## RbAg2AsS4 (space group I-42m)
DFT-r2SCAN results
net magnetization: 0.00 μB per atom

## SrLu2Hf4S12 (space group C2/m)
r²SCAN+rVV10 results
net magnetization: 0.00 μB per atom

## Ba4SnAs4 (space group P4_2/nmc)
r²SCAN+rVV10 results
net magnetization: 0.00 μB per atom

## CaMgHf2O6 (space group P4_2/nmc)
DFT-r2SCAN results
net magnetization: 0.00 μB per atom